Calculated properties

formula; symmetry; method; remark; result
Mg₃Ta₂O₈; #15; HSE; -; theoretical band gap 6.26 eV
Ti₂MnRh₂CuGa₂; #115; r²SCAN; -; "nearest neighbours (Ti–Mn) 2.56 Å; nearest neighbours (Ti–Rh) 2.56 Å; nearest neighbours (Mn–Ga) 2.59 Å; nearest neighbours (Rh–Ga) 2.59 Å; nearest neighbours (Cu–Ga) 2.61 Å"
Au₃AlBi; #2; r²SCAN; -; states at Fermi level with spin-orbit coupling 0.29 per eV per atom
NdYBr₃; #12; r²SCAN+rVV10 shifted to the HSE06 gap; 4f levels left out; "theoretical onset above band gap 0.18 eV; onset of direct absorption at 10 per μm 1.35 eV; direct absorption at 589 nm 17 per μm; efficiency of an ideal solar cell 0.5 μm thick by direct absorption 27.2 %"
Mg5Ir2; P63/mmc; r²SCAN; -; "mean Bader basin volume (Mg) 6.9 Å³; mean Bader basin volume (Ir) 45.7 Å³"
SrCoNi; #74; r²SCAN; -; "interband ε2 (0.5 eV) 23; interband ε2 (0.75 eV) 35; interband ε2 (1 eV) 42; interband ε2 (1.25 eV) 32; interband ε2 (1.5 eV) 24; interband ε2 (2 eV) 19"
Ba₂ZnAs₂; #72; r²SCAN+rVV10; -; theoretical band gap 0.88 eV
CsRbPdH2; R3m; r²SCAN + spin-orbit coupling; -; "valence spin splitting 47 meV; conduction spin splitting 5 meV"